Simulation summary

At the r²SCAN+rVV10 level, tetragonal ReTeSCl4 (No. 82) shows a theoretical least direct gap with spin-orbit coupling of 2.39 eV.

At the r²SCAN level, tetragonal La2Rh3PdSi4 (No. 115) shows an absorption of a small sphere in water (400 to 700 nm) of 22 μm²/μm³ and an absorption of a small sphere in water (700 to 1350 nm) of 6.6 μm²/μm³.